Calculated properties

DFT-PBEsol gives Mg3Sn2Se5 (R-3m) (constrained to the Mg3Zn2Se5 lattice) a density of states within about 0.2 eV of the Fermi level of 0.034 states/eV per atom.
DFT-HSE06 gives Ta2Ru3Al (P4/mmm) a calculated band gap of 0.00 eV.
DFT-HSE06 predicts that BaRh6Si4 (P-6m2) has a volume of 14.9 Å³ per atom.
MACE-MPA-0 (machine-learned potential) gives Rh3Si2 (C2/m) a volume of 14.1 Å³ per atom.